| formula | space group | method | result |
|---|---|---|---|
| hexagonal La3AgAl3Si2 | P-62m, hexagonal | r2SCAN meta-GGA | 3p orbital population per Al atom (occupied states) 2.1; DOS-weighted average of E − E_F over occupied Al 3p states -2.87 eV; 3p orbital population per Si atom (occupied states) 2.8; DOS-weighted average of E − E_F over occupied Si 3p states -2.38 eV |
| rhombohedral Na2TlPmI6 | R3, rhombohedral | r2SCAN+rVV10 | 6s orbital population per Tl atom (occupied states) 2.0; thallium 6s band centre (filled states only, valence band top at zero) -3.81 eV; 6p orbital population per Tl atom (occupied states) 0.9; 5d orbital population per Pm atom (occupied states) 1.8; 5p orbital population per I atom (occupied states) 5.4; iodine 5p band centre (filled states only, valence band top at zero) -1.43 eV |
| trigonal LaMgPt2Si2 | P-3m1, trigonal | r2SCAN meta-GGA | 5d orbital population per La atom (occupied states) 2.1; DOS-weighted average of E − E_F over occupied La 5d states -2.58 eV; 4f orbital population per La atom (occupied states) 0.2; DOS-weighted average of E − E_F over occupied La 4f states -1.95 eV; 5d orbital population per Pt atom (occupied states) 9.0; DOS-weighted average of E − E_F over occupied Pt 5d states -3.97 eV |
| LiPb2GaCl6 | R3 | r2SCAN+rVV10 | 3p orbital population per Cl atom (occupied states) 5.5; chlorine 3p band centre (filled states only, valence band top at zero) -2.64 eV |
| orthorhombic Ag4Au3 | Immm, orthorhombic | r2SCAN meta-GGA | 4d orbital population per Ag atom (occupied states) 9.9; DOS-weighted average of E − E_F over occupied Ag 4d states -4.66 eV; 5d orbital population per Au atom (occupied states) 9.8; DOS-weighted average of E − E_F over occupied Au 5d states -4.33 eV |
| monoclinic C4H7N3O6 | P2_1/c, monoclinic | r2SCAN+rVV10 | 2p orbital population per C atom (occupied states) 2.5; carbon 2p band centre (filled states only, valence band top at zero) -4.79 eV; 1s orbital population per H atom (occupied states) 0.6; hydrogen 1s band centre (filled states only, valence band top at zero) -5.14 eV; 2p orbital population per O atom (occupied states) 4.4; oxygen 2p band centre (filled states only, valence band top at zero) -3.01 eV |
| tetragonal Y2HfPt2 | P4/mbm, tetragonal | r2SCAN meta-GGA | 4d orbital population per Y atom (occupied states) 2.0; DOS-weighted average of E − E_F over occupied Y 4d states -2.28 eV; 5d orbital population per Hf atom (occupied states) 2.9; DOS-weighted average of E − E_F over occupied Hf 5d states -2.35 eV; 5d orbital population per Pt atom (occupied states) 8.9; DOS-weighted average of E − E_F over occupied Pt 5d states -3.86 eV |
| Ti4Mo3Ga | Pmmm | r2SCAN meta-GGA | 4p orbital population per Ga atom (occupied states) 2.6; DOS-weighted average of E − E_F over occupied Ga 4p states -2.52 eV |
| monoclinic Ba3SrBi6Se13 | P2_1/m, monoclinic | r2SCAN+rVV10 | 5p orbital population per Ba atom (occupied states) 6.0; barium 5p band centre (filled states only, valence band top at zero) -12.62 eV; 6s orbital population per Bi atom (occupied states) 2.0; bismuth 6s band centre (filled states only, valence band top at zero) -10.35 eV; 6p orbital population per Bi atom (occupied states) 2.3; 4p orbital population per Se atom (occupied states) 4.8 |
| monoclinic Cs(NH3)2Te | C2/c, monoclinic | r2SCAN+rVV10 | 5p orbital population per Cs atom (occupied states) 6.0; DOS-weighted average of E − E_F over occupied Cs 5p states -9.98 eV; 2p orbital population per N atom (occupied states) 4.4; DOS-weighted average of E − E_F over occupied N 2p states -7.12 eV; 1s orbital population per H atom (occupied states) 0.5; DOS-weighted average of E − E_F over occupied H 1s states -8.91 eV |
| orthorhombic LaTiSbO6 | Pna2_1, orthorhombic | r2SCAN meta-GGA | 5d orbital population per La atom (occupied states) 1.1; lanthanum 5d band centre (filled states only, valence band top at zero) -2.52 eV; 4f orbital population per La atom (occupied states) 0.2; lanthanum 4f band centre (filled states only, valence band top at zero) -1.55 eV; 3d orbital population per Ti atom (occupied states) 1.9; titanium 3d band centre (filled states only, valence band top at zero) -2.83 eV |
| monoclinic C16H13BrN2O3 | Cc, monoclinic | r2SCAN+rVV10 | 2p orbital population per N atom (occupied states) 3.3; nitrogen 2p band centre (filled states only, valence band top at zero) -5.04 eV; 4p orbital population per Br atom (occupied states) 5.0; bromine 4p band centre (filled states only, valence band top at zero) -2.59 eV |
| monoclinic FePt8Zn2 | C2/m, monoclinic | r2SCAN meta-GGA | 3d orbital population per Fe atom (occupied states) 6.4; DOS-weighted average of E − E_F over occupied Fe 3d states -3.93 eV; 5d orbital population per Pt atom (occupied states) 9.1; DOS-weighted average of E − E_F over occupied Pt 5d states -3.44 eV; 3d orbital population per Zn atom (occupied states) 10; DOS-weighted average of E − E_F over occupied Zn 3d states -7.35 eV |
| monoclinic Fr2Cd2S3 | C2/m, monoclinic | r2SCAN+rVV10 | 4d orbital population per Cd atom (occupied states) 10; cadmium 4d band centre (filled states only, valence band top at zero) -7.94 eV; 3p orbital population per S atom (occupied states) 5.3; sulfur 3p band centre (filled states only, valence band top at zero) -1.65 eV |
| Na4CuTeO6 | C2/c | r2SCAN+U | 2p orbital population per O atom (occupied states) 5.2; oxygen 2p band centre (filled states only, valence band top at zero) -2.40 eV |
| WB2 | R-3m | r2SCAN meta-GGA | 5d orbital population per W atom (occupied states) 4.9; DOS-weighted average of E − E_F over occupied W 5d states -4.36 eV; 2p orbital population per B atom (occupied states) 2.5; DOS-weighted average of E − E_F over occupied B 2p states -6.21 eV |
| monoclinic AuIn6Bi2 | P2/m, monoclinic | r2SCAN+rVV10 | 6s orbital population per Bi atom (occupied states) 1.7; DOS-weighted average of E − E_F over occupied Bi 6s states -10.85 eV; 6p orbital population per Bi atom (occupied states) 3.1; DOS-weighted average of E − E_F over occupied Bi 6p states -2.71 eV |
| tetragonal TmFe2B2 | I4/mmm, tetragonal | r2SCAN meta-GGA | 5d orbital population per Tm atom (occupied states) 2.2; DOS-weighted average of E − E_F over occupied Tm 5d states -3.58 eV; 3d orbital population per Fe atom (occupied states) 6.7; DOS-weighted average of E − E_F over occupied Fe 3d states -2.59 eV; 2p orbital population per B atom (occupied states) 2.6; DOS-weighted average of E − E_F over occupied B 2p states -3.26 eV |
| tetragonal Ba2InO3Cl | P4/nmm, tetragonal | r2SCAN meta-GGA | 2p orbital population per O atom (occupied states) 5.2; oxygen 2p band centre (filled states only, valence band top at zero) -1.40 eV; 3p orbital population per Cl atom (occupied states) 5.7; chlorine 3p band centre (filled states only, valence band top at zero) -2.79 eV |
| tetragonal Sr4SiAs4 | P4_2/nmc, tetragonal | r2SCAN+rVV10 | 3p orbital population per Si atom (occupied states) 2.6; 4s orbital population per As atom (occupied states) 1.7; arsenic 4s band centre (filled states only, valence band top at zero) -9.81 eV; 4p orbital population per As atom (occupied states) 4.6; arsenic 4p band centre (filled states only, valence band top at zero) -1.59 eV |
| orthorhombic Y2Ru3Ga5 | Ibam, orthorhombic | r2SCAN meta-GGA | 4p orbital population per Ga atom (occupied states) 2.1; DOS-weighted average of E − E_F over occupied Ga 4p states -2.97 eV |
| tetragonal Hf3Se | I-4, tetragonal | r2SCAN meta-GGA | 5d orbital population per Hf atom (occupied states) 3.2; DOS-weighted average of E − E_F over occupied Hf 5d states -2.01 eV; 4p orbital population per Se atom (occupied states) 4.2; DOS-weighted average of E − E_F over occupied Se 4p states -6.14 eV |
| monoclinic Ba2CaPuO6 | C2/m, monoclinic | r2SCAN+U | 2p orbital population per O atom (occupied states) 4.9; oxygen 2p band centre (filled states only, valence band top at zero) -2.46 eV |
| orthorhombic TaRhB2 | Pnma, orthorhombic | r2SCAN meta-GGA | 5d orbital population per Ta atom (occupied states) 3.8; DOS-weighted average of E − E_F over occupied Ta 5d states -3.79 eV; 4d orbital population per Rh atom (occupied states) 8.1; DOS-weighted average of E − E_F over occupied Rh 4d states -3.63 eV; 2p orbital population per B atom (occupied states) 2.5; DOS-weighted average of E − E_F over occupied B 2p states -5.22 eV |